First-principles data

DFT (r2SCAN) predicts that substitutional Si on the W site in amorphous W36Si14N50 (mean over sites) (remark: not checked against measurements; a learned potential made the glass; sites were chosen for an easy hop of the host's atom) has an impurity–vacancy binding energy with a neighboring V_W (positive values mean attraction) of 0.30 eV. PBEsol on r2SCAN geometries predicts that substitutional B on the W site in amorphous W50Si20N30 (mean over sites) (remark: not checked against measurements; a learned potential made the glass; some hops don't start from their lowest state; some hops differ from the host atom's; only 2 sites gave a value; sites were chosen for an easy hop of the host's atom) has an impurity–vacancy binding energy with a neighboring V_W (positive values mean attraction) of -0.11 eV and an activation energy offset from tungsten self-diffusion by vacancy hopping (migration energy difference minus vacancy binding energy) of 0.23 eV. DFT (r2SCAN) predicts that Ta on W's site in amorphous Ru46W28N26 (mean over sites) (remark: not checked against measurements; a learned potential made the glass; only 2 sites gave a value; sites were chosen for an easy hop of the host's atom) has an impurity–vacancy binding energy with a neighboring V_W (positive values mean attraction) of -0.12 eV, an energy barrier for hopping into an adjacent W vacancy of 1.09 eV and an activation energy offset from tungsten self-diffusion by vacancy hopping (migration energy difference minus vacancy binding energy) of -0.09 eV. DFT (r2SCAN) gives substitutional Re on the W site in amorphous W36Si14N50 (mean over sites) (remark: not checked against measurements; a learned potential made the glass; sites were chosen for an easy hop of the host's atom) an impurity–vacancy binding energy with a neighboring V_W (positive values mean attraction) of -0.53 eV.